## (111) antifluorite K$_{2}$S surface, slab thickness = 4.3 Å
r2SCAN results
ionization potential: 3.24 eV

## ordered Ga$_{0.5}$In$_{0.5}$N (C2/m, no. 12)
PET-OMAD-S+D3(BJ) (machine-learned potential) results
average volume per atom: 10.8 Å^3/atom